Computed values

With r²SCAN+rVV10, we obtain for a short-circuited Pd(110)/Hf0.5Zr0.5O2(001)/Pd(110) capacitor with a polar Pca2_1 film (8 cation planes thick, ordered alloy, fcc Pd strained to fit the film, abrupt single-domain model, polarization counted from cubic fluorite, polarized from bottom to top, with one O moved from the film's outermost layer into the electrode at the bottom interface, one per 79 Å², neutral cell) (remark: not checked against measurements; an electrode reconstructed; the defect may be spread over several sites) a distance from the emptied site to the nearest Zr (after relaxation) of 2.25 Å, a distance from the emptied site to the nearest Pd (after relaxation) of 1.65 Å, a distance from the emptied site to the nearest O (after relaxation) of 2.41 Å, a distance from the emptied site to the nearest Hf (after relaxation) of 2.38 Å and a distance from the moved O to the nearest Pd (after relaxation) of 1.94 Å.